DFT results

phonons alone in r2SCAN, at 300 K predicts that CuAl2-type Zr2Ni has an electron mean free path at 300 K of 2.1 nm.
phonons alone in PBEsol, at 300 K gives TlTaSe2 [P-6m2, hexagonal] an electron mean free path at 300 K of 8.0 nm.
phonons alone in PBEsol, at 300 K gives YZnGa [P-6m2, hexagonal] an electron mean free path at 300 K of 23.8 nm.
phonons alone in PBEsol, at 300 K predicts that Ti3ZnB4 [P-6m2, hexagonal] has an electron mean free path at 300 K of 7.9 nm.
phonons alone in PBEsol, at 300 K gives MgCd [Pmma, orthorhombic] an electron mean free path at 300 K of 20.1 nm.
phonons alone in PBEsol, at 300 K predicts that Ca2Cu2I [R-3m] has an electron mean free path at 300 K of 8.4 nm.
phonons alone in PBEsol, at 300 K predicts that MgPt2Cd [P4/mmm, tetragonal] has an electron mean free path at 300 K of 32.8 nm.
phonons alone in PBEsol, at 300 K gives rock-salt hafnium carbide an electron mean free path at 300 K of 24.2 nm.
phonons alone in PBEsol, at 300 K predicts that Sr2Pt2Al [Immm, orthorhombic] has an electron mean free path at 300 K of 10.8 nm.
phonons alone in r2SCAN, at 300 K gives Zr6ZnBi2 [P-62m, hexagonal] an electron mean free path at 300 K of 6.8 nm.
phonons alone in PBEsol, at 300 K gives MgNiGe [P4/nmm] an electron mean free path at 300 K of 6.5 nm.
phonons alone in PBEsol, at 300 K predicts that SrCuSi [P6_3/mmc, hexagonal] has an electron mean free path at 300 K of 6.3 nm.
phonons alone in PBEsol, at 300 K predicts that MgIr4Al3 [P4/mmm, tetragonal] has an electron mean free path at 300 K of 100.1 nm.
phonons alone in PBEsol, at 300 K predicts that SrTaN2 [P6_3/mmc, hexagonal] has an electron mean free path at 300 K of 3.3 nm.
phonons alone in PBEsol, at 300 K gives SrNiPF [P4/nmm, tetragonal] an electron mean free path at 300 K of 3.6 nm.
phonons alone in PBEsol, at 300 K gives Ti4ZnInC2 [P-6m2] an electron mean free path at 300 K of 6.8 nm.
phonons alone in PBEsol, at 300 K predicts that SrNiSi3 [I4mm, tetragonal] has an electron mean free path at 300 K of 8.9 nm.
phonons alone in PBEsol, at 300 K gives Sc2TcAg2 [I4/mmm, tetragonal] an electron mean free path at 300 K of 6.2 nm.
phonons alone in r2SCAN, at 300 K predicts that Zr2PdSb3 [P-4m2] has an electron mean free path at 300 K of 5.4 nm.
phonons alone in r2SCAN, at 300 K gives La2LuSn [P4/mmm, tetragonal] an electron mean free path at 300 K of 2.3 nm.
phonons alone in PBEsol, at 300 K predicts that CuSe (copper(II) selenide) [F-43m, cubic] has an electron mean free path at 300 K of 4.9 nm.
phonons alone in PBEsol, at 300 K predicts that rutile osmium dioxide has an electron mean free path at 300 K of 6.8 nm.
phonons alone in PBEsol, at 300 K gives NiZnSb [F-43m, cubic] an electron mean free path at 300 K of 13.2 nm.
phonons alone in PBEsol, at 300 K gives MgCoSi [P4/nmm, tetragonal] an electron mean free path at 300 K of 10.4 nm.
phonons alone in PBEsol, at 300 K gives HfBeSi [P6_3/mmc, hexagonal] an electron mean free path at 300 K of 31.2 nm.
phonons alone in PBEsol, at 300 K predicts that Li4ZnAl3 [P-4m2, tetragonal] has an electron mean free path at 300 K of 24.6 nm.
phonons alone in PBEsol, at 300 K predicts that Nb3Bi2 [I4/mmm, tetragonal] has an electron mean free path at 300 K of 4.8 nm.
phonons alone in PBEsol, at 300 K predicts that L21 Cu2TiAl has an electron mean free path at 300 K of 7.0 nm.
phonons alone in PBEsol, at 300 K gives NbSe (niobium monoselenide) [P-6m2, hexagonal] an electron mean free path at 300 K of 4.6 nm.
phonons alone in r2SCAN, at 300 K predicts that tetragonal Zr2Cu has an electron mean free path at 300 K of 5.7 nm.
phonons alone in PBEsol, at 300 K gives Zr2B2C [R-3m, rhombohedral] an electron mean free path at 300 K of 40.6 nm.
phonons alone in PBEsol, at 300 K predicts that MgTi2C [P6_3/mmc, hexagonal] has an electron mean free path at 300 K of 6.8 nm.